Simulation summary

Crystal, Symmetry, System, Functional, E_surf [J/m^2]
Ti4Ga2N, "P4/mmm, #123", (110) facet, DFT (r2SCAN), 1.7
ZrNi3Be2, "Cmmm, #65", "(041) facet, no spin", DFT (LDA), 2.7
Y3Ni2RuAl3, "P-62m, #189", "(20-21) facet, no spin", DFT (r2SCAN), 1.4
i-MAX Lu2Mo4Ga3C3, -, (310) facet, DFT (r2SCAN), 1.9
Er2MgIr3, "P4/mmm, #123", (111) facet, DFT (r2SCAN), 1.9
Hf6NiGaSb, P-6, "(12-31) surface, no spin", DFT (r2SCAN), 2.0
ThTa3Ni2, "P6/mmm, #191", "(21-31) facet, no spin", DFT (r2SCAN), 2.1
Tl2Ge2O7, "Fd-3m, #227", (110) facet, DFT (r2SCAN), 1.1
V3P, "I-4, #82", (101) facet, DFT (r2SCAN), 2.6
Pt3In2Sn, "P6/mmm, #191", (10-13) facet, DFT (r2SCAN), 0.9
Mg2Pd8P, "P4/mmm, #123", (112) facet, DFT (r2SCAN), 1.5
TaW2B6, R-3m, (0001) surface, DFT (r2SCAN), 2.8
Ti3P, "Pnma, #62", (001) facet, DFT-PBEsol, 2.4
Ca3MgHf3ZrO12, P41, (102) surface, DFT (r2SCAN), 1.6
Y3CoNi2Al3, P-62m, "(21-30) surface, no spin", DFT-PBEsol, 1.6
Er2RuIr, P4/mmm, (102) surface, DFT (r2SCAN), 1.8
Y3Ni2IrAl3, P-62m, "(20-21) surface, no spin", DFT (r2SCAN), 1.4
Ta6CoB2, "P-62m, #189", "(10-10) facet, no spin", DFT (r2SCAN), 2.7
Mg2Zn2InNS4, "Pca2_1, #29", (010) facet, DFT (r2SCAN), 0.5
PaNi2OsBe2, "Cmmm, #65", "(010) facet, no spin", DFT (LDA), 2.7
Zr3P, "Cmcm, #63", (130) facet, DFT (r2SCAN), 1.8
Zr4Ta5Os2Al, Amm2, (001) surface, DFT (r2SCAN), 2.3
Mg6CdZnO8, "P4/mmm, #123", (001) facet, DFT (r2SCAN), 0.8
LaErIr2, "P4/mmm, #123", (210) facet, DFT-PBEsol, 1.3